Calculated properties

F₃KO₂W (space group Imma) was studied in r2SCAN shifted to the HSE06 gap, where its photon energy at which the direct absorption coefficient reaches 1 μm⁻¹ equals 6.00 eV, its theoretical onset–gap separation (E_onset − E_gap) equals 0.21 eV, its photon energy at which the direct absorption coefficient reaches 10 μm⁻¹ equals 6.09 eV, its 589 nm absorption coefficient due to k-conserving transitions equals 0.00 per μm and its ideal PCE at 0.5 μm absorber thickness (direct transitions only) equals 0.0 %. B₂FeGeO₆ (space group P1̄) was studied in r2SCAN+U shifted to the HSE06 gap, where its photon energy at which the direct absorption coefficient reaches 1 μm⁻¹ equals 4.92 eV, its theoretical onset–gap separation (E_onset − E_gap) equals 0.99 eV, its photon energy at which the direct absorption coefficient reaches 10 μm⁻¹ equals 6.25 eV, its 589 nm absorption coefficient due to k-conserving transitions equals 0.00 per μm and its ideal PCE at 0.5 μm absorber thickness (direct transitions only) equals 0.0 %. Within r2SCAN shifted to the HSE06 gap, orthorhombic CsO₄Re is found to have a photon energy at which the direct absorption coefficient reaches 1 μm⁻¹ of 6.06 eV, a theoretical onset–gap separation (E_onset − E_gap) of 0.03 eV, a photon energy at which the direct absorption coefficient reaches 10 μm⁻¹ of 6.10 eV, a 589 nm absorption coefficient due to k-conserving transitions of 0.00 per μm and an ideal PCE at 0.5 μm absorber thickness (direct transitions only) of 0.0 %. Br₄Cs₆O (space group R3̄c) was studied in r2SCAN+rVV10 shifted to the HSE06 gap, where its photon energy at which the direct absorption coefficient reaches 1 μm⁻¹ equals 3.54 eV, its theoretical onset–gap separation (E_onset − E_gap) equals 0.39 eV, its photon energy at which the direct absorption coefficient reaches 10 μm⁻¹ equals 4.33 eV, its 589 nm absorption coefficient due to k-conserving transitions equals 0.00 per μm and its ideal PCE at 0.5 μm absorber thickness (direct transitions only) equals 1.7 %.